Simulation summary

crystal & space group & case & method & remark & ΔH$_{f}$ [eV per atom] \\
\hline
NbTi2Sn2S10 & C2/m & sheet, 1 layer & MACE-MPA-0 (machine-learned potential) & doubtful: it includes the strain energy of another functional's geometry & -0.8 \\
orthorhombic Ga$_{2}$Co$_{3}$Ge$_{2}$ & Immm & - & r²SCAN & - & -0.1 \\
rhombohedral Cu$_{2}$Ni$_{3}$Ru$_{2}$ & R3m & - & GGA-PBEsol & - & 0.1 \\
orthorhombic SnW$_{6}$V$_{2}$ & Immm & - & GGA-PBEsol & - & 0.1 \\
cubic In$_{8}$IrCu$_{3}$ & Pm$\bar{3}$m & - & PET-MAD-S 1.6 (machine-learned potential) & - & -0.1 \\
monoclinic Bi$_{2}$Ir$_{2}$TeS & P2$_{1}$ & - & GGA-PBEsol & - & -0.2 \\
orthorhombic AgInBaSSe$_{2}$ & Cmcm & - & MACE-MPA-0 (machine-learned potential) & - & -0.9 \\
tetragonal ZnSr$_{2}$Ba & P4/mmm & - & optB88-vdW & doubtful: it includes the strain energy of another functional's geometry & 0.0 \\
triclinic IrCo$_{3}$Sb$_{4}$P$_{4}$ & P1 & - & LDA & doubtful: it includes the strain energy of another functional's geometry & -0.5 \\
orthorhombic AgCuBa$_{2}$As$_{2}$ & Amm2 & - & r²SCAN & - & -0.9 \\
monoclinic Mn$_{2}$SrF$_{6}$ & C2/m & - & GGA-PBEsol & not the ground state & -2.8 \\
rhombohedral CrScSr$_{3}$O$_{6}$ & R$\bar{3}$c & - & r²SCAN & not the ground state & -3.2 \\